First-principles data

Within rev-vdW-DF2, the band of the symmetric C-H stretch of CH3 bonded to Si (one mode per cell) at the reacting site after the step SiMe3(NMe2) → SiMe3* + NMe2* on bare Mo(110) (1.1 nm² cell) (remark: not checked against measurements; the product may have lower forms) is found to have an infrared intensity per cell for polarization perpendicular to the surface of 12 km/mol. Within rev-vdW-DF2, the band of the wag of CH2 bonded to C and Ru (the higher in wavenumber of 2 such; one mode per cell) at the reacting site after the step O-H* + Ru(EtCp)(dmpd) → O-Ru(dmpd)* + EtCpH (dmpd = 2,4-dimethylpentadienyl) on α-cristobalite SiO2(101) with 4.9 single silanols per nm² (1.6 nm² cell) (remark: not checked against measurements; the product may have lower forms) is found to have an infrared intensity per cell for polarization perpendicular to the surface of 57 km/mol.